PBEsol on HSE06 geometries predicts that substitutional Fe on the Ga site complexed with a N interstitial (Fe$_\text{Ga}$–N$_\text{i}$) in GaN (charge +1, spin 5/2, about C1 symmetry, nucleus: Ga with 4 N at 1.89 to 1.91 Å, 3.63 Å from the atom with the most spin) (remark: a state with opposed spins is lower; not HSE06's ground state; the isotropic part lacks core polarization) has an isotropic hyperfine parameter a(⁶⁹Ga) of -6.74 MHz and an anisotropic part (A∥ − a$_{iso}$)/2 of the ⁶⁹Ga hyperfine interaction of -0.46 MHz.